First-principles data

Calculations on La6PdGa3 [Pnnm] with r2SCAN yield a number of electrons in occupied 5d states per La atom of 2.2, a lanthanum 5d band centre (filled states only, Fermi level at zero) of -1.52 eV, a number of electrons in occupied 4f states per La atom of 0.2, a lanthanum 4f band centre (filled states only, Fermi level at zero) of -1.10 eV, a number of electrons in occupied 4d states per Pd atom of 9.1 and a palladium 4d band centre (filled states only, Fermi level at zero) of -3.63 eV.
Calculations on InAsS3 [No. 36] with r2SCAN+rVV10 yield a number of electrons in occupied 3p states per S atom of 4.5 and a band center ε_3p − E_VBM of occupied S states of -2.92 eV.
With r2SCAN, we obtain for Ca3Hf2ZrN6 [C2/m] a number of electrons in occupied 5d states per Hf atom of 2.0, a band center ε_5d − E_VBM of occupied Hf states of -2.90 eV, a number of electrons in occupied 4d states per Zr atom of 2.1, a band center ε_4d − E_VBM of occupied Zr states of -2.90 eV, a number of electrons in occupied 2p states per N atom of 4.4 and a band center ε_2p − E_VBM of occupied N states of -2.26 eV.
With r2SCAN, we obtain for LaAu6Ga4 [No. 187] a number of electrons in occupied 4s states per Ga atom of 1.3, a gallium 4s band centre (filled states only, Fermi level at zero) of -6.86 eV, a number of electrons in occupied 4p states per Ga atom of 2.4 and a gallium 4p band centre (filled states only, Fermi level at zero) of -3.91 eV.
Calculations on CoRhPt6 [No. 123] with r2SCAN yield a number of electrons in occupied 3d states per Co atom of 7.5, a cobalt 3d band centre (filled states only, Fermi level at zero) of -2.86 eV, a number of electrons in occupied 4d states per Rh atom of 8.2, a rhodium 4d band centre (filled states only, Fermi level at zero) of -2.62 eV, a number of electrons in occupied 5d states per Pt atom of 8.9 and a platinum 5d band centre (filled states only, Fermi level at zero) of -3.65 eV.
Calculations on Li3Ca2TaSe6 [C2/m] with r2SCAN yield a number of electrons in occupied 5d states per Ta atom of 3.4, a number of electrons in occupied 4p states per Se atom of 5.0 and a band center ε_4p − E_VBM of occupied Se states of -2.01 eV.
Calculations on RhIr5Al6 [Cmmm] with r2SCAN yield a number of electrons in occupied 4d states per Rh atom of 8.5, a rhodium 4d band centre (filled states only, Fermi level at zero) of -3.83 eV, a number of electrons in occupied 5d states per Ir atom of 8.2, an iridium 5d band centre (filled states only, Fermi level at zero) of -4.16 eV, a number of electrons in occupied 3p states per Al atom of 2.1 and an aluminum 3p band centre (filled states only, Fermi level at zero) of -5.62 eV.
Calculations on Ca2RhZn3Ge4 [No. 115] with r2SCAN yield a number of electrons in occupied 4p states per Ge atom of 3.5 and a germanium 4p band centre (filled states only, Fermi level at zero) of -3.27 eV.
With r2SCAN, we obtain for Np2H2TeS [No. 164] a number of electrons in occupied 6d states per Np atom of 2.1, a number of electrons in occupied 5f states per Np atom of 4.2, a band center ε_5f − E_VBM of occupied Np states of -0.42 eV, a number of electrons in occupied 1s states per H atom of 1.1, a band center ε_1s − E_VBM of occupied H states of -3.64 eV and a number of electrons in occupied 5s states per Te atom of 1.6.
With r2SCAN, we obtain for Ca7Rh20B14 [No. 69] a number of electrons in occupied 4d states per Rh atom of 8.3, a rhodium 4d band centre (filled states only, Fermi level at zero) of -3.25 eV, a number of electrons in occupied 2p states per B atom of 2.4 and a boron 2p band centre (filled states only, Fermi level at zero) of -4.31 eV.
With r2SCAN+U, we obtain for TiTa2O6 [No. 136] a number of electrons in occupied 3d states per Ti atom of 2.3, a band center ε_3d − E_VBM of occupied Ti states of -2.05 eV, a number of electrons in occupied 5d states per Ta atom of 2.3, a band center ε_5d − E_VBM of occupied Ta states of -7.01 eV, a number of electrons in occupied 2p states per O atom of 4.9 and a band center ε_2p − E_VBM of occupied O states of -5.82 eV.
Calculations on Ba3In2MoO9 [No. 71] with r2SCAN yield a number of electrons in occupied 4d states per Mo atom of 3.4, a band center ε_4d − E_VBM of occupied Mo states of -4.73 eV, a number of electrons in occupied 2p states per O atom of 5.1 and a band center ε_2p − E_VBM of occupied O states of -2.24 eV.
With r2SCAN+rVV10, we obtain for SrCa3Ni2 [No. 12] a number of electrons in occupied 3d states per Ni atom of 9.1 and a nickel 3d band centre (filled states only, Fermi level at zero) of -1.67 eV.
Calculations on Cs2CdZn3F12 [No. 166] with r2SCAN yield a number of electrons in occupied 2p states per F atom of 5.7 and a fluorine 2p band centre (filled states only, Fermi level at zero) of -2.23 eV.
Calculations on Cu4InGa [F-43m] with r2SCAN yield a number of electrons in occupied 4s states per Ga atom of 1.3, a gallium 4s band centre (filled states only, Fermi level at zero) of -6.03 eV, a number of electrons in occupied 4p states per Ga atom of 2.4 and a gallium 4p band centre (filled states only, Fermi level at zero) of -3.89 eV.
With r2SCAN, we obtain for BaIn2Sn2 [No. 139] a number of electrons in occupied 5p states per Ba atom of 6.0, a barium 5p band centre (filled states only, Fermi level at zero) of -14.58 eV, a number of electrons in occupied 5s states per In atom of 1.1, an indium 5s band centre (filled states only, Fermi level at zero) of -6.09 eV, a number of electrons in occupied 5p states per In atom of 2.3 and an indium 5p band centre (filled states only, Fermi level at zero) of -3.37 eV.
With r2SCAN, we obtain for MgCo6Ge6 [No. 71] a number of electrons in occupied 3d states per Co atom of 8.0, a cobalt 3d band centre (filled states only, Fermi level at zero) of -1.80 eV, a number of electrons in occupied 4s states per Ge atom of 1.5, a germanium 4s band centre (filled states only, Fermi level at zero) of -9.29 eV, a number of electrons in occupied 4p states per Ge atom of 3.0 and a germanium 4p band centre (filled states only, Fermi level at zero) of -4.25 eV.
Calculations on Zr3Ni2AuAl3 [P-62m] with r2SCAN yield a number of electrons in occupied 4d states per Zr atom of 3.1, a zirconium 4d band centre (filled states only, Fermi level at zero) of -2.14 eV, a number of electrons in occupied 3d states per Ni atom of 8.8, a nickel 3d band centre (filled states only, Fermi level at zero) of -2.19 eV, a number of electrons in occupied 5d states per Au atom of 9.4 and a gold 5d band centre (filled states only, Fermi level at zero) of -6.43 eV.
Calculations on ZrPd7As2 [No. 139] with r2SCAN yield a number of electrons in occupied 4p states per As atom of 3.5 and an arsenic 4p band centre (filled states only, Fermi level at zero) of -4.94 eV.
With r2SCAN+rVV10, we obtain for RbNaInI6 [No. 1] a number of electrons in occupied 4p states per Rb atom of 6.0, a rubidium 4p band centre (filled states only, Fermi level at zero) of -11.32 eV, a number of electrons in occupied 5s states per In atom of 1.1, an indium 5s band centre (filled states only, Fermi level at zero) of -7.25 eV, a number of electrons in occupied 5p states per In atom of 1.7 and a number of electrons in occupied 5p states per I atom of 5.3.
With r2SCAN, we obtain for MgPd2Zn3 [No. 15] a number of electrons in occupied 4d states per Pd atom of 9.6, a palladium 4d band centre (filled states only, Fermi level at zero) of -3.23 eV, a number of electrons in occupied 3d states per Zn atom of 10 and a zinc 3d band centre (filled states only, Fermi level at zero) of -7.60 eV.
With r2SCAN, we obtain for LaPt2Ga5 [No. 71] a number of electrons in occupied 5d states per La atom of 2.0, a lanthanum 5d band centre (filled states only, Fermi level at zero) of -2.92 eV, a number of electrons in occupied 4f states per La atom of 0.2, a lanthanum 4f band centre (filled states only, Fermi level at zero) of -1.62 eV, a number of electrons in occupied 5d states per Pt atom of 8.9 and a platinum 5d band centre (filled states only, Fermi level at zero) of -4.25 eV.
With r2SCAN+U+rVV10, we obtain for CrOF [No. 63] a number of electrons in occupied 3d states per Cr atom of 4.0, a band center ε_3d − E_VBM of occupied Cr states of -2.62 eV, a number of electrons in occupied 2p states per O atom of 5.0, a band center ε_2p − E_VBM of occupied O states of -4.07 eV, a number of electrons in occupied 2p states per F atom of 5.6 and a band center ε_2p − E_VBM of occupied F states of -4.74 eV.
Calculations on Ti2CuGa2 [P4/mbm] with r2SCAN yield a number of electrons in occupied 4p states per Ga atom of 2.6 and a gallium 4p band centre (filled states only, Fermi level at zero) of -3.13 eV.
Calculations on VCoB3 [No. 63] with r2SCAN yield a number of electrons in occupied 3d states per V atom of 3.9, a vanadium 3d band centre (filled states only, Fermi level at zero) of -3.37 eV, a number of electrons in occupied 3d states per Co atom of 7.8, a cobalt 3d band centre (filled states only, Fermi level at zero) of -2.51 eV, a number of electrons in occupied 2p states per B atom of 2.6 and a boron 2p band centre (filled states only, Fermi level at zero) of -6.05 eV.
With r2SCAN, we obtain for CsHS2O7 [No. 2] a number of electrons in occupied 2p states per O atom of 4.8 and a band center ε_2p − E_VBM of occupied O states of -2.89 eV.
With r2SCAN, we obtain for Ir5CuZn6 [Cmmm] a number of electrons in occupied 5d states per Ir atom of 8.5, an iridium 5d band centre (filled states only, Fermi level at zero) of -2.31 eV, a number of electrons in occupied 3d states per Cu atom of 9.8, a copper 3d band centre (filled states only, Fermi level at zero) of -2.91 eV, a number of electrons in occupied 3d states per Zn atom of 10 and a zinc 3d band centre (filled states only, Fermi level at zero) of -6.96 eV.
Calculations on NaSrPO4 [No. 62] with r2SCAN yield a number of electrons in occupied 3p states per P atom of 1.0, a band center ε_3p − E_VBM of occupied P states of -4.63 eV, a number of electrons in occupied 2p states per O atom of 5.1 and a band center ε_2p − E_VBM of occupied O states of -2.28 eV.
With r2SCAN+U, we obtain for Rb3Ba2PuO6 [No. 12] a number of electrons in occupied 5f states per Pu atom of 4.6, a band center ε_5f − E_VBM of occupied Pu states of -1.56 eV, a number of electrons in occupied 2p states per O atom of 5.1 and a band center ε_2p − E_VBM of occupied O states of -1.76 eV.
Calculations on CoO2 [Pnma] with r2SCAN+U yield a number of electrons in occupied 3d states per Co atom of 6.9, a band center ε_3d − E_VBM of occupied Co states of -3.49 eV, a number of electrons in occupied 2p states per O atom of 4.8 and a band center ε_2p − E_VBM of occupied O states of -3.43 eV.
With r2SCAN, we obtain for ScNbPd2Sn2 [Pmn21] a number of electrons in occupied 3d states per Sc atom of 1.8, a band center ε_3d − E_VBM of occupied Sc states of -1.88 eV, a number of electrons in occupied 4d states per Nb atom of 4.1, a band center ε_4d − E_VBM of occupied Nb states of -2.24 eV, a number of electrons in occupied 4d states per Pd atom of 9.2 and a band center ε_4d − E_VBM of occupied Pd states of -4.05 eV.
With r2SCAN, we obtain for KRuAsO6 [No. 149] a number of electrons in occupied 3p states per K atom of 6.0, a band center ε_3p − E_VBM of occupied K states of -11.76 eV, a number of electrons in occupied 4d states per Ru atom of 5.5, a band center ε_4d − E_VBM of occupied Ru states of -4.74 eV, a number of electrons in occupied 4s states per As atom of 0.7 and a band center ε_4s − E_VBM of occupied As states of -9.62 eV.